- Pb2BiNbO6 [P4/mmm]: PBEsol (remark: doubtful: it includes the strain energy of another functional's geometry) formation energy -1.52 eV per atom